First-principles data

| formula | case | theory | remark | result |
|---|---|---|---|---|
| loss of one Cl atom from adsorbed BCl3 to the Rh(100) surface, leaving BCl2* and Cl* | - | RPBE//rev-vdW-DF2 | the top lies below the separated reactants or products | energy barrier for the surface reaction from the adsorbed initial state -0.03 eV; ETS relative to the gas-phase reactant -0.30 eV |
| elementary step Ir(acac)3* → Ir(CH3C(O)CC(CH3)O)(acac)2* + H* on Ir(111) with 15.5 Zn nm⁻² preadsorbed | 1.61 nm² cell, acac: acetylacetonate | r2SCAN+rVV10//rev-vdW-DF2 | the same calculation in rev-vdW-DF2 missed its lab check on clean surfaces' barriers; the barrier may be too high, as the path starts above the reactants' lowest state | energy barrier for the surface reaction from the adsorbed initial state 2.28 eV; ETS relative to the gas-phase reactant 1.64 eV |
| reaction CH3OH* → CH3* + OH* on Ru(10-15) precovered with 2.2 tmm per nm² | 1.35 nm² cell, tmm: trimethylenemethane | RPBE//rev-vdW-DF2 | the layer rearranges into a lower form than its reference; the layer has a lower arrangement that the search missed; counts from the reactant's rearranged layer; the search may have missed a lower arrangement of the layer | energy barrier for the surface reaction from the adsorbed initial state 1.60 eV |